Simulation summary

Crystal & Case & Method & Remark & Cobalt 2p3/2 electron binding energy below the Fermi level after calibration against a single experimental peak [eV] \\
\hline
bare Co(0001) & surface Co atom (bonded to H and 9 Co; level with the adsorbate-free surface's top heavy atom; one of 2 alike) beside reacted SiHMe3 (split into C3H9Si (on Co) and H (on Co)), coverage 1.19 per nm² & r2SCAN ΔSCF on r2SCAN+rVV10 geometries & its lab check passed, but had no case like this; its calibration, in a metal, may not carry over; other products may be lower; about the mean of a spin-split line & 778.33 \\
bare CoSi$_{2}$(111) slab whose topmost trilayer is Si–Co–Si & surface Co atom (bonded to 7 Si, and to Cl of the adsorbate; 0.5 Å below the adsorbate-free surface's top heavy atom; one of 2 alike) beside reacted SOCl2 (split into OS (on Co and Si) and 2 × Cl (on Co and Si)), 0.91 nm⁻² coverage & RPBE ΔSCF on r2SCAN+rVV10 geometries & its lab check passed, but had no case like this; its calibration, in a metal, may not carry over; other products may be lower & 778.33 \\